DFT results

NaCaLuH$_{6}$ (sodium calcium lutetium hydride) [P$\bar{6}$], neutral sodium-on-lutetium antisite (NaLu), 54-atom simulation cell by r2SCAN -> mean outward shift of the defect site's first shell of neighbours 0.255 Å, largest shift of a host atom 0.429 Å
HfSnPtS$_{6}$ (hafnium tin platinum sulfide) [P3m1], neutral platinum-on-tin antisite (PtSn), 36-atom simulation cell by r2SCAN+D3(BJ) -> mean outward shift of the defect site's first shell of neighbours -0.154 Å, largest shift of a host atom 0.161 Å
Ti2SnPtS8 [P3m1], neutral Ti vacancy (site 2 of 2), 36-atom cell by r2SCAN+rVV10 -> mean outward shift of the defect site's first shell of neighbours -0.196 Å, largest shift of a host atom 0.686 Å
Cd6STe5 [P3m1], neutral Cd vacancy (site 1 of 6), 36-atom cell by r2SCAN -> mean outward shift of the defect site's first shell of neighbours 0.159 Å, largest shift of a host atom 0.351 Å